When interstitial H atom in the vicinity of the a-SiO₂/a-InGaZnO₄ interface (amorphous SiO₂ layer, 6.0 Å away from interface 2, bonded to 1 oxygen when the charge is +1 and to 1 silicon when it is -1) is calculated with HISS (remark: one site in one model; its depth differs with its charge; the same calculation in HSE06 missed its lab check), the U_eff = E(q+1) + E(q−1) − 2E(q) at q = 0 is -3.01 eV.

We ran DD-PBE0 on oxygen interstitial defect in a-In-Zn-O, In/Zn = 1/3 (at a site where it rests at charge 0 as a peroxide ion, with O bonded to Zn at 1.98 Å, In at 2.18 Å, and O bonded to Zn at 1.94 Å, Zn at 2.08 Å, In at 2.27 Å) (remark: a learned potential made the glass; not checked against measurements, and a related check on crystals missed; a single hole may be bound too weakly; one site in one model; includes a lasting rearrangement of the glass) and found that its effective U parameter (correlation energy) is -0.80 eV.

We ran HISS on the O-site N dopant in amorphous InGaZnO (In/Ga/Zn = 5/1/6) (O site, d(O–Zn) = 2.02, 2.03 Å and d(O–In) = 2.17, 2.19 Å in the pristine structure) (remark: a learned potential made the glass; not checked against measurements, and a related check on crystals missed; a single hole may be bound too weakly; one site in one model) and found that its effective U parameter (correlation energy) is 0.12 eV.

When a threefold-coordinated N with a dangling bond (bonded to three Ga) near the Al₂SiO₅/GaN(0001) interface (in the GaN, 1.2 Å away from interface 2 with Al₂SiO₅, nitrogen face (0001̄)) is calculated with TASK (remark: one site in one model; the same calculation in HSE06 failed its lab check on Si and SiC), the U_eff = E(q+1) + E(q−1) − 2E(q) at q = 0 is 0.92 eV.

We ran TASK on O vacancy in the vicinity of the a-SiO₂/a-Al₂O₃ interface (within a-SiO₂, 5.9 Å beyond interface 2, first shell of 2 Si) (remark: one site in one model; not converged with the cell's size; the same calculation in HSE06 missed its lab check) and found that its U_eff = E(q+1) + E(q−1) − 2E(q) at q = +1 is -2.28 eV.

We ran HSE06 (relaxed in HSE06) on oxygen interstitial defect in a-Ga-Zn-O, Ga/Zn = 5/1 (at a site where it rests at charge 0 as a peroxide ion, with O bonded to Ga at 1.90 Å, and O bonded to Ga at 1.92 Å, Ga at 2.01 Å) (remark: a learned potential made the glass; not checked against measurements, and a related check on crystals missed; one site in one model) and found that its effective U parameter (correlation energy) is -0.72 eV.

We ran HSE06 (relaxed in HSE06) on an interstitially incorporated O₂ molecule in amorphous indium-gallium oxide (In:Ga molar ratio of 1:2) (site adjoining a void, optimized at q = 0 to O₂ of spin multiplicity 3, one O with a 2.61 Å bond to In, the other with no M–O bond) (remark: a learned potential made the glass; not checked against measurements, and a related check on crystals missed; one site in one model) and found that its effective U parameter (correlation energy) is 0.17 eV.

When oxygen interstitial defect in a-Ga-Zn-O, Ga/Zn = 2/1 (at a site where it rests at charge 0 as a peroxide ion, with O bonded to Ga at 1.89 Å, Zn at 2.10 Å, and O bonded to Ga at 1.95 Å, Zn at 2.16 Å, Zn at 2.22 Å) is calculated with HSE06 (relaxed in HSE06) (remark: a learned potential made the glass; not checked against measurements, and a related check on crystals missed; one site in one model; includes a lasting rearrangement of the glass), the effective U parameter (correlation energy) is -0.94 eV.